* SrCaSb (I4/mmm), interstitial F: r²SCAN+rVV10 interstitial fluorine binding energy 5.76 eV, relaxation volume Ω_rel of an interstitial fluorine atom -7.6 Å3, F-induced change in net cell magnetic moment (one atom added) 0.00 Bohr magnetons